Simulation summary

LaEuP2O8 (#119) was studied in PET-OMat-S (machine-learned potential), where its VRH shear modulus G equals 40.81 GPa, its modulus of elasticity (Hill average) equals 108.2 GPa, its second-order elastic constant C11 equals 184.1 GPa, its second-order elastic constant C12 equals 21.57 GPa, its second-order elastic constant C13 equals 72.66 GPa and its second-order elastic constant C33 equals 275.9 GPa. A neutral hafnium vacancy (3-fold site) in Hf2Zr2N3 (#160) (28-atom supercell, -0.8% in-plane biaxial strain, (0001)-oriented in the ordered crystal's frame, pure-element reservoirs) was studied in PBEsol (remark: doubtful: it includes the strain energy of another functional's geometry), where its defect formation energy equals 3.2 eV. ordered GaP0.4As0.6 (#44) was studied in PBEsol, where its hole effective mass (harmonic mean over directions) equals 0.136 m0, its VRH shear modulus G equals 47.17 GPa, its modulus of elasticity (Hill average) equals 117.1 GPa, its Poisson's ratio from the Hill-averaged bulk and shear moduli equals 0.241 and its H_V (empirical estimate) equals 7.122 GPa. Within PBEsol, copper replacing magnesium in CaMgS2 (#166) (substituted fraction x = 1/7) is found to have a lattice parameter a of 3.818 Å, a length of lattice vector c of 18.60 Å, an average distance from the impurity site to the 6 nearest atoms of 2.574 Å and a volume change per atom of -1.115 %. The (010) surface of WMoSi4 (Cmmm) (3.9 Å film) was studied in PBE (remark: doubtful: it includes the strain energy of another functional's geometry), where its E_surf equals 2.4 J m-2. The (1 0 0) surface of tetragonal HfO2 (3.6 Å thick film) was studied in LDA, where its electron affinity (EA) equals 2.7 eV. Experimentally, HfO2 (phase not stated) has an electron affinity of 2.7 eV. AuAg3 (#59) was studied in PBEsol, where its ΔE_f equals 0.0 eV atom⁻¹. Within EAM (force field), Fe5PtNi4 (Pmmm) is found to have a VRH shear modulus G of 48.94 GPa, a modulus of elasticity (Hill average) of 132.3 GPa, a Poisson's ratio from the Hill-averaged bulk and shear moduli of 0.352, a longitudinal acoustic velocity (polycrystalline average) of 4.579 km/s, a polycrystalline shear wave velocity of 2.190 km/s and an elastic-constant Debye temperature T_D of 324.5 K. A neutral P-on-Al antisite (next to 3 N) in Al3N2P (P3m1) (24-atom cell) was studied in revPBE, where its D(E) averaged from about 0.4 eV below to about 0.4 eV above E_F equals 0.172 states/eV per atom. Within PBE, the (0001) surface of Fe3Sn (#194) (8.5 Å thick film) (remark: doubtful: it includes the strain energy of another functional's geometry) is found to have an E_surf of 1.5 J m-2. AuSn4 (C2/c) was studied in PBEsol, where its lattice parameter a equals 6.490 Å, its b-axis length equals 11.76 Å and its length of lattice vector c equals 6.523 Å. Within r²SCAN, AlSb (#216) is found to have a theoretical min. direct gap of 2.005 eV. Measurements on it find a smallest direct gap of 2.3 eV (zincblende, 295 K, critical point E0, electroreflectance). Within HSE06@PBE, NaLiNb2O6 (#146) is found to have a theoretical energy gap of 6.1 eV. Within SevenNet-l3i5 (machine-learned potential), a neutral Ti vacancy in HfTi3N4 (Pm-3m) (32-atom cell, from the pure elements) is found to have a defect formation energy of 3.0 eV. A neutral Se-on-Te antisite in Pd2TeSe3 (Pc) (24-atom cell) was studied in r2SCAN+rVV10, where its D(E) averaged from about 0.4 eV below to about 0.4 eV above E_F equals 0.568 states/eV per atom. Within PBE, ordered ZnSe0.2Te0.8 (#82) is found to have a theoretical min. direct gap of 1.259 eV. Within rev-vdW-DF2, a sheet of W2S3Se (Pmc21) (1 layer) is found to have a theoretical min. direct gap of 1.819 eV. The (11-20) surface of PtCuAl3 (#156) (8.5 Å thick film) was studied in PBE, where its E_surf equals 1.2 J m-2. Within PBEsol, a (110) slab of MgSiN2 (around 10 Å in thickness, indices relative to the ordered structure's axes, outermost Mg exchanged for Ge) is found to have a VBM depth below vacuum of 5.5 eV. The (11-20) surface of VNbN2 (P-6m2) (5.7 Å film) was studied in PBEsol, where its work function φ equals 4.1 eV. Within PBE+D3(BJ), a sheet of monoclinic GaTe (C2/m) (1 layer) is found to have a VBM depth below vacuum of 4.9 eV. Experimentally, GaTe (C2/m) has an ionisation energy of 4.95 eV. Within rev-vdW-DF2, chlorine replacing selenium (next to 3 Nb) in NbMoSe4 (#187) (substituted fraction x = 1/16) is found to have a ΔE_sub of -1.2 eV. Within PBEsol, InAl2GaPAs3 (#6) is found to have a highest Γ-point phonon frequency of the simulation cell of 401.6 1/cm and a mixing enthalpy with respect to Pm InGa3PAs3 and Pm InAl3PAs3 of 0.456 meV per atom. Palladium replacing copper in theta-Al2Cu (substituted fraction x = 1/8) was studied in r²SCAN, where its ΔE_sub equals -1.1 eV. Within PBE, iron replacing gallium in AlGa2As3 (#44) (substituted fraction x = 1/10) (remark: doubtful) is found to have a ΔE_sub of 1.9 eV. Within LDA, the (0 0 1) surface of InGaS3 (#12) (21.0 Å thick film) is found to have a work function φ of 5.7 eV. Cl substituting for O in a sheet of YOI (1 in 8) was studied in PBE (remark: doubtful), where its total magnetization of the cell equals 0.017 μB and its largest local magnetic moment (spin contribution) equals 0.001 μB. The (0001) surface of hcp Fe (21.1 Å thick film) was studied in r²SCAN (remark: doubtful: it includes the strain energy of another functional's geometry), where its E_surf equals 3.2 J m-2. As measured, Fe (phase not stated) has a mean surface energy of 1.95 J/m² (crystal-vapour). Zr2Pt2GeSi (#160) was studied in PET-OMat-S+D3(BJ) (machine-learned potential), where its lowest Γ-point phonon frequency excluding acoustic modes (imaginary reported as negative) equals 76.19 1/cm. Within PET-OMAD-S (machine-learned potential), Si4GeCSn2 (Cm) is found to have a B_0 of 80 GPa. Co3Ge2 (#187) was studied in PBE, where its lattice parameter a equals 3.930 Å and its length of lattice vector c equals 4.868 Å. ordered Si0.5Ge0.5C (#157) was studied in GFN1-xTB (tight binding), where its mixing enthalpy with respect to P-6m2 GeC and P-6m2 SiC equals -60.28 meV per atom.